GaAl6P6As [R3m] by DFT-HSE06 -> enthalpy of formation -0.69 eV per atom
YIn3Cu4O8 [R-3m] by DFT-r2SCAN -> enthalpy of formation -1.66 eV per atom
Y2GeMoO8 [I-4] by r²SCAN+D3(BJ) -> enthalpy of formation -2.95 eV per atom
Al4BNAs4 [R3m] by DFT-HSE06 -> enthalpy of formation -0.34 eV per atom
ordered SnW0.5Mo0.5Se4 [P3m1] by r²SCAN+SOC (remark: doubtful: it includes the strain energy of another functional's geometry) -> enthalpy of formation -0.29 eV per atom
RuB [P63/mmc] by DFT-PBEsol -> enthalpy of formation -0.18 eV per atom
NaLi2AgI4 [I-42m] by r²SCAN+SOC -> enthalpy of formation -1.22 eV per atom
HfW2S6 [P-31m] by HSE06+D3(BJ) -> enthalpy of formation -0.96 eV per atom
HgMgZnS2Se [Pm] by MACE-MPA-0+D3(BJ) (machine-learned potential) -> enthalpy of formation -0.79 eV per atom
MgLaNi2Bi2 [P-3m1] by DFT (LDA) -> enthalpy of formation -0.34 eV per atom
Li4AuBr5 [R3m] by DFT-PBEsol -> enthalpy of formation -1.29 eV per atom
Nb2Ti3Ir [R-3m] by DFT-r2SCAN -> enthalpy of formation -0.38 eV per atom
Bi2S2Se [Pnnm] by mBEEF (remark: doubtful: it includes the strain energy of another functional's geometry) -> enthalpy of formation -0.28 eV per atom
TaIr2Ni [P4/mmm] by DFT-HSE06 -> enthalpy of formation -0.61 eV per atom
Zn2Ni3In [R-3m] by DFT (LDA) -> enthalpy of formation 0.04 eV per atom
Y4BNS2 [P2/m] by DFT-PBEsol -> enthalpy of formation -1.59 eV per atom
CsHSe [P21/m] by rSCAN (remark: doubtful: it includes the strain energy of another functional's geometry) -> enthalpy of formation -0.82 eV per atom [observed: CsHSe (Pm-3m): formation enthalpy -36.7 kcal/mol (298 K)]
Mo2PtCu [Pmm2] by DFT-r2SCAN -> enthalpy of formation -0.07 eV per atom
GaSb3N3As [P3m1] by PET-OMAD-S (machine-learned potential) -> enthalpy of formation 0.31 eV per atom
Sr2P2O7 [C2/m] by MACE-MPA-0+D3(BJ) (machine-learned potential) -> enthalpy of formation -2.98 eV per atom
ordered Hg0.4Zn0.6S [R3m] by DFT-r2SCAN -> enthalpy of formation -0.65 eV per atom
Rh3CuGa2 [P-3m1] by vdW-DF2 (remark: doubtful: it includes the strain energy of another functional's geometry) -> enthalpy of formation -0.22 eV per atom
AuInS2 [I-42d] by PET-OMAD-S (machine-learned potential) -> enthalpy of formation -0.28 eV per atom
Co2MoSi3 [P-4m2] by DFT-HSE06 -> enthalpy of formation -0.24 eV per atom
ordered Ti0.5Zr0.5VN2 [P3m1] by DFT-r2SCAN -> enthalpy of formation -1.43 eV per atom
ScPdPtSn [F-43m] by DFT-r2SCAN -> enthalpy of formation -0.96 eV per atom
BaCu3O4 [Cmmm] by DFT-HSE06 (remark: doubtful: it includes the strain energy of another functional's geometry) -> enthalpy of formation -1.26 eV per atom
ordered InP0.25As0.75 [P-4m2] by DFT (LDA) -> enthalpy of formation -0.20 eV per atom
Sn2TiTe6 [C2/m] by optPBE-vdW -> enthalpy of formation -0.28 eV per atom
ordered Ga0.6Al0.4P0.8Sb0.2 [R3m] by DFT-r2SCAN -> enthalpy of formation -0.50 eV per atom
NaScCdF6 [P3] by DFT-PBEsol -> enthalpy of formation -3.07 eV per atom
Mg5InZn [P4/mmm] by r²SCAN+D3(BJ) -> enthalpy of formation -0.03 eV per atom